* YSc2GaN4 (Cmmm, No. 65): r²SCAN (remark: without LO-TO splitting) highest zone-center phonon 627 cm-1
* ScZrZn2 (Fm-3m, No. 225): MACE-MPA-0 (machine-learned potential) formation energy -0.31 eV/atom
* Rb2MgCdF6 (Fm-3m): r²SCAN volume 15.1 Å³/atom
* ordered In0.2Al0.8P0.8As0.2 (R3m, No. 160), +2% uniaxial strain along [1-100], other dimensions held: r²SCAN energy relative to the unstrained cell 4.073 meV/atom, uniaxial stress, positive in tension 2.932 GPa